DFT results

Crystal  Symmetry  Method  Result
DyMn2Si2  I4/mmm  r²SCAN  Mn-site Vzz 0.72 ×10²¹ V/m²; electric field gradient asymmetry η at the manganese nucleus 0.00; magnitude of CQ(Mn) 5.71 MHz; highest pure quadrupole resonance frequency of manganese 1.71 MHz; Si-site Vzz 1.86 ×10²¹ V/m²; electric field gradient asymmetry η at the silicon nucleus 0.00
trigonal Be2PuLiH8  #147  r²SCAN  Pu atomic magnetic moment μ(Pu) 4.31 μ_B
trigonal Pd12Ca2P7  #147  r²SCAN  average QTAIM atomic volume of Ca 12.8 Å3; average QTAIM atomic volume of Pd 16.1 Å3; average QTAIM atomic volume of P 15.5 Å3
rhombohedral AlZn4Mg2Ba  #166  r²SCAN  enthalpy of formation -0.09 eV/atom
monoclinic SmPr2Cs3Se6  #12  r2SCAN+rVV10 shifted to the HSE06 gap  static refractive index n(0) 2.28; electronic dielectric constant 5.22; 589 nm refractive index 2.45; Δn (long-wavelength limit) 0.092; Δn(589 nm) 0.132; Abbe number Vd 9.3
orthorhombic In2TeCl  #59  r2SCAN+rVV10  ħω_p (intraband, unscreened) 3.34 eV; minimum unscreened plasma energy over polarizations 1.54 eV; energy of the lowest plasmon mode 12.67 eV; onset of interband transitions 0.55 eV; fraction of incident sunlight absorbed by an opaque specimen 61 %; light transmittance τv of a 10 nm layer 40 %
orthorhombic ZnPt6Ni5  #71  r²SCAN  average QTAIM atomic volume of Ni 9.9 Å3; average QTAIM atomic volume of Pt 16.7 Å3; average QTAIM atomic volume of Zn 9.8 Å3
triclinic KIrHF6  #1  r2SCAN shifted to the HSE06 gap  calculated offset of the absorption onset above the band gap 0.02 eV; direct optical absorption onset E_onset at 10 μm⁻¹ 5.60 eV; direct contribution to the absorption coefficient at 589 nm 0.00 per μm; ideal PCE at 0.5 μm absorber thickness (direct transitions only) 5.1 %